Computed values

Crystal & Space group & Case & Theory & Remark & Density of states within about 0.4 eV of the Fermi level [states/eV per atom] \\
\hline
TaMoS$_{3}$Se & P-3m1 & neutral tantalum antisite on the molybdenum site, 36-atom supercell & HSE06 & - & 0.340 \\
Mg$_{2}$RuPt$_{9}$ & P4/mmm & silver-for-platinum substitution (site 3 of 4), 1/18 substitution & optB86b-vdW & - & 0.950 \\
TiMo5Al2 & R-3m & Zn substituting for Al, 1 in 8 & HSE06 & - & 0.869 \\
SrMg$_{2}$Pd & Cmcm & neutral missing strontium atom, 32-atom supercell & PBEsol & - & 0.526 \\
Ca$_{2}$RhAl$_{3}$ & R-3m & neutral missing aluminum atom, 24-atom supercell & PBEsol & - & 0.550 \\
Pt$_{5}$NiCu$_{6}$ & Immm & - & r2SCAN & doubtful: a missing or small moment may come from starting with too little spin, or none & 1.062 \\
Pd$_{4}$In$_{3}$Al & R3 & zinc-for-indium substitution, 1/12 substitution & SG4 & - & 0.353 \\
PdS & P-3m1 & neutral missing palladium atom, biaxially strained by +2% in the (0001) plane, cell of 36 atoms & TPSS & - & 0.598 \\